Calculated properties

r2SCAN+U gives Ba$_{2}$CoIr$_{3}$O$_{12}$ [No. 12] a DOS at the Fermi level of 0.45 per eV per atom.

r²SCAN predicts that La$_{4}$PdC [No. 15] has a DOS at the Fermi level of 0.87 per eV per atom.

r²SCAN gives CaYPd$_{5}$As$_{2}$ [No. 123] a DOS at the Fermi level of 0.21 per eV per atom.

r²SCAN gives La$_{6}$PdAu$_{2}$C [No. 14] a DOS at the Fermi level of 0.94 per eV per atom.

r²SCAN gives Mg14ZnSi [Amm2] a DOS at the Fermi level of 0.40 per eV per atom.

r²SCAN predicts that Pd15Zn4Sb [P4/mmm] has a DOS at the Fermi level of 0.88 per eV per atom.

r²SCAN predicts that ScZnAl$_{2}$ [No. 63] has a DOS at the Fermi level of 0.28 per eV per atom.

r²SCAN predicts that YAu$_{4}$Ga [No. 10] has a DOS at the Fermi level of 0.35 per eV per atom.

r2SCAN+rVV10 predicts that SrHfBi3 [Pbcm] has a DOS at the Fermi level of 0.51 per eV per atom.

r²SCAN predicts that Li3TbBi2 [P-3m1] has a DOS at the Fermi level of 0.021 per eV per atom.

r²SCAN predicts that BaSr$_{3}$Al$_{8}$ [No. 156] has a DOS at the Fermi level of 0.43 per eV per atom.

r²SCAN predicts that LaYInGa [No. 216] has a DOS at the Fermi level of 0.45 per eV per atom.

r²SCAN predicts that A15 Cr has a DOS at the Fermi level of 0.46 per eV per atom.

r²SCAN gives SrCo$_{3}$P$_{2}$ [No. 12] a DOS at the Fermi level of 0.36 per eV per atom.

r²SCAN predicts that Ba$_{2}$PdCuAl$_{4}$ [No. 38] has a DOS at the Fermi level of 0.48 per eV per atom.

r²SCAN predicts that Pt$_{6}$InGa [No. 123] has a DOS at the Fermi level of 0.76 per eV per atom.